Computed values

r²SCAN+rVV10 gives AlEt3 adsorbed on Ru(0001), with a full layer of H in fcc hollows (molecular adsorption, coverage 0.99 nm⁻²) a shortest nonbonded Al···H distance between adsorbate Al and surface H of 2.50 Å and a largest Δd(Al-C) on adsorption of 0.011 Å.